r²SCAN+U+rVV10 gives trigonal CeMnI6 (P-31m) a formation energy of -1.09 eV per atom.
DFT (r2SCAN) gives monoclinic Sr2PdTeO6 (C2/m) an elastic stiffness constant C44 of 80.5 GPa, an elastic stiffness constant C55 of 24.7 GPa, an elastic stiffness constant C66 of 21.9 GPa, an elastic stiffness constant C15 of -1.6 GPa, an elastic stiffness constant C25 of 9.1 GPa and an elastic stiffness constant C35 of 32.0 GPa.
r²SCAN+U predicts that MgMn2(BO3)2 (R3) has a magnetization M of 0.00 Bohr magnetons per atom.
r²SCAN+rVV10 gives monoclinic cesium uranyl chloride (C2/m) an elastic stiffness constant C46 of -2.4 GPa.
r²SCAN+U+rVV10 predicts that TlAgMnI4 (I-4) has a Néel temperature T_N of 1.2 K, a mean-field estimate of the ordering temperature of 2.4 K, a paramagnetic Curie–Weiss temperature of -6.5 K, a magnon energy bandwidth of 0.45 meV, a maximum spin-wave velocity of 0.30 km/s and a minimum magnon velocity v_min of 0.09 km/s.
DFT (r2SCAN) predicts that tetragonal Ca2ScPd4Sn3 (P-4m2) has a mean Bader effective charge Q_B of Ca of 1.44 e, a mean Bader effective charge Q_B of Sc of 1.52 e, a mean Bader effective charge Q_B of Pd of -1.07 e and a mean Bader effective charge Q_B of Sn of -0.03 e.
DFT (r2SCAN) predicts that D024 ZrPd3 (P63/mmc) has a DOS(E_F) of 0.19 per eV per atom.
DFT (r2SCAN) predicts that tetragonal rubidium hexafluorohafnate (P42/mnm) has an average electron effective mass of 0.61 m₀.